Computed values

Formula	Symmetry	System	Method	Calculated band gap [eV]	experimental value
CdGa4Sb4Se	No. 160	-	DFT-r2SCAN	0.39	-
hexagonal GaN	-	[11-20], [1-100] shear strain component = +6.75%	HISS	3.82	unstrained GaN (hexagonal, P63mc): band gap = 3.44 eV (298 K)